Within r2SCAN+rVV10, a bilayer of GaSe-type GaInS2 (S-Ga-In-S from the bottom) on SnS2 with its upper layer shifted 5/6 of the cell's long diagonal from AbC CaaC stacking (letters read from the bottom, capitals for anions, all layers strained to one lattice, AbC AbbA stacking at 1/3) (remark: not checked against measurements) is found to have an energy relative to AbC AbbA stacking of 46.29 meV per unit cell, an interlayer distance between facing atomic planes of 3.500 Å and an electrostatic potential difference (vacuum above minus vacuum below) of -412.0 mV.